Computed values

We ran DFT-r2SCAN on Na2H2Cl3F in Pm, #6 and found that its average nearest-neighbor distance for fluorine atoms is 0.997 angstrom and its average nearest-neighbor distance for chlorine atoms is 1.643 angstrom.